At the PBEsol level, a thin (001)-oriented layer of CrAl12 (about 8 Å thick, with Zn for the outermost Al) shows a magnetic moment of 0.17 μB/atom.